DFT results

BLYP predicts that PdTl2Cl6 (palladium thallium chloride) (#225) has a ΔHf of -0.9 eV/atom.

r2SCAN+rVV10 gives Hf2TiS6 (hafnium titanium sulfide) (#148) (remark: doubtful: it includes the strain energy of another functional's geometry) a ΔHf of -1.8 eV/atom.